Simulation summary

Within r2SCAN meta-GGA, Ta2Se (P4/nmm) (+2% biaxial strain in the (001) plane) is found to have a mean density of states in a window of roughly ±0.2 eV centred on EF of 0.536 states/eV per atom.

Within r2SCAN meta-GGA, Ta5Rh (P4/mmm) (-1% biaxial strain in the (001) plane) is found to have a lattice parameter along the a axis of 3.225 angstrom, a lattice constant c of 9.873 angstrom, a density of 16.29 g/cm3, a mean nearest-neighbour distance of 2.803 angstrom, a d_min(Ta–first shell) of 2.776 angstrom and a d_max from Ta to its first coordination shell of 3.368 angstrom.

Within MACE-MPA-0 (machine-learned potential), MgCdHgZnS4 (No. 6) is found to have a ΔEf of -0.74 eV per atom.

SiTeS (No. 46) was studied in HSE06+D3, where its V/N equals 32.4 Å^3/atom.

Ag2CdGeS2Se2 (No. 42) (at the lattice parameters of Ag2CdSnS2Se2) was studied in SevenNet-l3i5 (machine-learned potential) (remark: without LO-TO splitting), where its highest optical phonon frequency at Γ equals 295 cm-1.

Within r2SCAN meta-GGA, RhPdNi2Ge2 (No. 99) is found to have a V/N of 13.2 Å^3/atom.

CdHg3STe3 (Amm2) was studied in LDA+U, where its V/N equals 31.1 Å^3/atom.

Within vdW-DF2, NaSr2CsCl6 (R3) is found to have an electron effective mass m* of 0.43 m₀.